Mn3ZnGe2 in P6/mmm, on the lattice of Mn3SnGe2 by DFT-LDA → net spin moment 0.89 μ_B/atom